Computed values

1. O-for-C substitution in the near-interface region of SiO₂ on polar-oriented 4H-SiC, 0.1 Å deep in a-SiO₂ on C-face 4H-SiC (0001̄), interface 2, 4 Si neighbours: hybrid DFT (HSE06) (remark: one site in one model; this method missed its lab check) Hubbard U of the defect level, U_eff, with q = +1 as the middle charge state 0.12 eV
2. O-vacancy defect near the interface of an amorphous La₂O₃ film on amorphous SiO₂, 3.3 Å from interface 2 in a-SiO₂, coordinated by 2 Si: HISS (remark: one site in one model; a nearby site is lower; a lower state of another sort isn't counted; the same calculation in HSE06 missed its lab check) Hubbard U of the defect level, U_eff, with q = +1 as the middle charge state -0.99 eV